[HISS] monoclinic HfO2, Si_Hf–W_Hf, μ_tot(q = +1) = 1 μB, μ_tot(q = 0) = 2 μB, q = +1 in a metastable atomic configuration (remark: the host also self-traps holes; such values missed their lab check): vertical photoluminescence energy for hole capture at charge 0 = 2.79 eV, vertical excitation energy from the VBM to the defect level, initial charge state +1 = 4.77 eV
[HISS] 4H-SiC, C_i–O_i, μ_tot(q = 0) = 0 μB, μ_tot(q = -1) = 1 μB, q = 0 in a metastable atomic configuration (remark: such values missed their lab check): photon energy of vertical emission on electron capture at charge 0, if radiative = 1.04 eV, E_abs for electron photoemission to the conduction band from q = -1 (vertical) = 2.14 eV, vertical photoluminescence energy for hole capture at charge -1 = 1.54 eV, vertical excitation energy from the VBM to the defect level, initial charge state 0 = 2.64 eV
[DD-r2SCAN] anatase TiO2 (I41/amd), Ge on Ti's site, net spin 1 μB at charge +1 and 0 μB at charge 0 (remark: such values missed their lab check): photon energy of vertical emission on electron capture at charge +1, if radiative = 1.63 eV
[HSE06] low quartz (SiO2), C_O–Li_i, μ_tot(q = +1) = 2 μB, μ_tot(q = 0) = 1 μB, q = 0 in a metastable atomic configuration (remark: the pair isn't bound at some charges; such energies were too low in their lab check): photon energy of vertical emission on electron capture at charge +1, if radiative = 3.02 eV, E_abs for electron photoemission to the conduction band from q = 0 (vertical) = 5.71 eV, vertical photoluminescence energy for hole capture at charge 0 = 2.12 eV, vertical excitation energy from the VBM to the defect level, initial charge state +1 = 4.80 eV